r2SCAN + Boltzmann transport with a constant mean free path predicts that Cr2B in I4/mcm (r2SCAN structure) (remark: this method missed its lab check; the lattice has imaginary phonons at 295 K in one or more functionals; so anisotropic that a polycrystal's value can lie far from the mean) has an apparent carrier density 1/(e·abs(⟨RH⟩)) at 295 K of 3.98 ×10²² cm⁻³ and a μH(295 K) per nm of mean free path of 1.78 cm² V⁻¹ s⁻¹.
r2SCAN + spin-orbit coupling + Boltzmann transport with a constant mean free path gives Au4 In6 K1 in P6̄m2 (r2SCAN structure) (remark: the same calculation in r2SCAN missed its lab check) an apparent carrier density 1/(e·abs(⟨RH⟩)) at 295 K of 1.73 ×10²² cm⁻³ and a μH(295 K) per nm of mean free path of 1.89 cm² V⁻¹ s⁻¹.
r2SCAN + spin-orbit coupling + Boltzmann transport with a constant mean free path gives Ti2CdC in P63/mmc (r2SCAN structure) (remark: the same calculation in r2SCAN missed its lab check; so anisotropic that a polycrystal's value can lie far from the mean) an apparent carrier density 1/(e·abs(⟨RH⟩)) at 295 K of 1.40 ×10²² cm⁻³ and a μH(295 K) per nm of mean free path of 3.11 cm² V⁻¹ s⁻¹.
HSE06 + Boltzmann transport with a constant mean free path gives NaBa2O in Cmme (r2SCAN structure, axes a < c < b) (remark: the same calculation in r2SCAN missed its lab check; without dispersion, so weakly bound layers or chains may lie too far apart) an apparent carrier density 1/(e·abs(⟨RH⟩)) at 295 K of 4.04 ×10²² cm⁻³ and a μH(295 K) per nm of mean free path of 0.395 cm² V⁻¹ s⁻¹.
LAK + Boltzmann transport with a constant mean free path gives Ni2CuSb in Fm-3m (r2SCAN structure) (remark: the same calculation in r2SCAN missed its lab check; the lattice has imaginary phonons at 295 K in one or more functionals) an apparent carrier density 1/(e·abs(⟨RH⟩)) at 295 K of 10.8 ×10²² cm⁻³ and a μH(295 K) per nm of mean free path of 0.762 cm² V⁻¹ s⁻¹.
PBEsol + Boltzmann transport with a constant mean free path predicts that CaPd2Si2 in I4/mmm (r2SCAN structure) (remark: the same calculation in r2SCAN missed its lab check) has an apparent carrier density 1/(e·abs(⟨RH⟩)) at 295 K of 14.8 ×10²² cm⁻³ and a μH(295 K) per nm of mean free path of 0.381 cm² V⁻¹ s⁻¹.
HSE06 + Boltzmann transport with a constant mean free path gives CsCl-type LaZn in Pm3̄m (r2SCAN structure) (remark: the same calculation in r2SCAN missed its lab check; the lattice has imaginary phonons at 295 K in one or more functionals) an apparent carrier density 1/(e·abs(⟨RH⟩)) at 295 K of 4.68 ×10²² cm⁻³ and a μH(295 K) per nm of mean free path of 1.06 cm² V⁻¹ s⁻¹.
r2SCAN + spin-orbit coupling + Boltzmann transport with a constant mean free path gives Ni2 S6 Ta9 in P6̄2m (r2SCAN structure) (remark: the same calculation in r2SCAN missed its lab check; so anisotropic that a polycrystal's value can lie far from the mean) an apparent carrier density 1/(e·abs(⟨RH⟩)) at 295 K of 0.236 ×10²² cm⁻³ and a μH(295 K) per nm of mean free path of 4.82 cm² V⁻¹ s⁻¹.
LAK + Boltzmann transport with a constant mean free path gives Heusler LuPd₂Sn (r2SCAN structure) (remark: the same calculation in r2SCAN missed its lab check) an apparent carrier density 1/(e·abs(⟨RH⟩)) at 295 K of 1.79 ×10²² cm⁻³ and a μH(295 K) per nm of mean free path of 2.52 cm² V⁻¹ s⁻¹.
r2SCAN + Boltzmann transport with a constant mean free path predicts that Mg2 Pd1 Sr1 in Cmcm (r2SCAN structure, axes a < c < b) (remark: this method missed its lab check; the bands' parts of the mean Hall coefficient nearly cancel, so unequal scattering could change even its sign; so anisotropic that a polycrystal's value can lie far from the mean) has an apparent carrier density 1/(e·abs(⟨RH⟩)) at 295 K of 4.53 ×10²² cm⁻³ and a μH(295 K) per nm of mean free path of 0.876 cm² V⁻¹ s⁻¹.
HSE06 + Boltzmann transport with a constant mean free path predicts that C15 NaAu₂ (r2SCAN structure) (remark: the same calculation in r2SCAN missed its lab check) has an apparent carrier density 1/(e·abs(⟨RH⟩)) at 295 K of 3.46 ×10²² cm⁻³ and a μH(295 K) per nm of mean free path of 1.15 cm² V⁻¹ s⁻¹.
HSE06 + Boltzmann transport with a constant mean free path gives platinum digermanide in Pnnm (r2SCAN structure, axes c < a < b) (remark: the same calculation in r2SCAN missed its lab check) an apparent carrier density 1/(e·abs(⟨RH⟩)) at 295 K of 1.19 ×10²² cm⁻³ and a μH(295 K) per nm of mean free path of 3.07 cm² V⁻¹ s⁻¹.
r2SCAN + Boltzmann transport with a constant mean free path gives Pt1 Sc1 Si1 in Pnma (r2SCAN structure, axes b < a < c) (remark: this method missed its lab check; so anisotropic that a polycrystal's value can lie far from the mean) an apparent carrier density 1/(e·abs(⟨RH⟩)) at 295 K of 2.05 ×10²² cm⁻³ and a μH(295 K) per nm of mean free path of 1.72 cm² V⁻¹ s⁻¹.
r2SCAN + Boltzmann transport with a constant mean free path predicts that Ba5Ga5Sn in P-6m2 (r2SCAN structure) (remark: this method missed its lab check; may not be converged) has an apparent carrier density 1/(e·abs(⟨RH⟩)) at 295 K of 0.709 ×10²² cm⁻³ and a μH(295 K) per nm of mean free path of 2.30 cm² V⁻¹ s⁻¹.
r2SCAN + Boltzmann transport with a constant mean free path predicts that D019 MoIr₃ (r2SCAN structure) (remark: this method missed its lab check; the bands' parts of the mean Hall coefficient nearly cancel, so unequal scattering could change even its sign) has an apparent carrier density 1/(e·abs(⟨RH⟩)) at 295 K of 13.8 ×10²² cm⁻³ and a μH(295 K) per nm of mean free path of 0.492 cm² V⁻¹ s⁻¹.
r2SCAN + Boltzmann transport with a constant mean free path predicts that Ca1 Pb1 Pd1 in Pnma (r2SCAN structure, axes b < a < c) (remark: this method missed its lab check; the bands' parts of the mean Hall coefficient nearly cancel, so unequal scattering could change even its sign) has an apparent carrier density 1/(e·abs(⟨RH⟩)) at 295 K of 3.02 ×10²² cm⁻³ and a μH(295 K) per nm of mean free path of 1.02 cm² V⁻¹ s⁻¹.
PBEsol + Boltzmann transport with a constant mean free path predicts that Ge2 Re1 in C2/m (r2SCAN structure, axes b < c < a) (remark: the same calculation in r2SCAN missed its lab check; so anisotropic that a polycrystal's value can lie far from the mean) has an apparent carrier density 1/(e·abs(⟨RH⟩)) at 295 K of 1.74 ×10²² cm⁻³ and a μH(295 K) per nm of mean free path of 1.08 cm² V⁻¹ s⁻¹.
LAK + Boltzmann transport with a constant mean free path predicts that γ''-NbNi₃ in I4/mmm (r2SCAN structure) (remark: the same calculation in r2SCAN missed its lab check) has an apparent carrier density 1/(e·abs(⟨RH⟩)) at 295 K of 6.45 ×10²² cm⁻³ and a μH(295 K) per nm of mean free path of 0.722 cm² V⁻¹ s⁻¹.
PBEsol + Boltzmann transport with a constant mean free path predicts that Ti2GeC MAX phase in P63/mmc (r2SCAN structure) (remark: the same calculation in r2SCAN missed its lab check) has an apparent carrier density 1/(e·abs(⟨RH⟩)) at 295 K of 3.52 ×10²² cm⁻³ and a μH(295 K) per nm of mean free path of 1.39 cm² V⁻¹ s⁻¹.
r2SCAN + spin-orbit coupling + Boltzmann transport with a constant mean free path gives YNiGe3 in Cmmm (r2SCAN structure, axes a < c < b) (remark: the same calculation in r2SCAN missed its lab check; so anisotropic that a polycrystal's value can lie far from the mean) an apparent carrier density 1/(e·abs(⟨RH⟩)) at 295 K of 11.1 ×10²² cm⁻³ and a μH(295 K) per nm of mean free path of 0.264 cm² V⁻¹ s⁻¹.
r2SCAN + Boltzmann transport with a constant mean free path predicts that As1 Ga1 Pd5 in P4/mmm (r2SCAN structure) (remark: this method missed its lab check; the bands' parts of the mean Hall coefficient nearly cancel, so unequal scattering could change even its sign) has an apparent carrier density 1/(e·abs(⟨RH⟩)) at 295 K of 3.52 ×10²² cm⁻³ and a μH(295 K) per nm of mean free path of 0.475 cm² V⁻¹ s⁻¹.
PBEsol + Boltzmann transport with a constant mean free path gives TaIrSi in Pnma (r2SCAN structure, axes b < a < c) (remark: the same calculation in r2SCAN missed its lab check) an apparent carrier density 1/(e·abs(⟨RH⟩)) at 295 K of 3.09 ×10²² cm⁻³ and a μH(295 K) per nm of mean free path of 0.452 cm² V⁻¹ s⁻¹.
LAK + Boltzmann transport with a constant mean free path gives hafnium silicon selenide in P4/nmm (r2SCAN structure) (remark: the same calculation in r2SCAN missed its lab check; so anisotropic that a polycrystal's value can lie far from the mean) an apparent carrier density 1/(e·abs(⟨RH⟩)) at 295 K of 0.372 ×10²² cm⁻³ and a μH(295 K) per nm of mean free path of 5.35 cm² V⁻¹ s⁻¹.
PBEsol + Boltzmann transport with a constant mean free path predicts that Ir4 Si5 in P2₁/m (r2SCAN structure, axes b < a < c) (remark: the same calculation in r2SCAN missed its lab check; so anisotropic that a polycrystal's value can lie far from the mean) has an apparent carrier density 1/(e·abs(⟨RH⟩)) at 295 K of 1.81 ×10²² cm⁻³ and a μH(295 K) per nm of mean free path of 1.20 cm² V⁻¹ s⁻¹.